- CaLaNiCu [Amm2], (110) facet, 8.5 Å film: HSE06 calculated E_g 0.00 eV
- Ir₂Zn₂B [P4/mbm], (100) facet, 5.7 Å film: r2SCAN+SOC density of states within about 0.2 eV of the Fermi energy 0.469 states/eV per atom
- ScOsGe [P-62m], neutral interstitial H atom (Hᵢ), 27-atom cell: HISS density of states within about 0.4 eV of the Fermi energy 0.175 states/eV per atom
- Sc₇Co₂Se₂ [Imm2]: PBEsol volume 18.8 Å^3/atom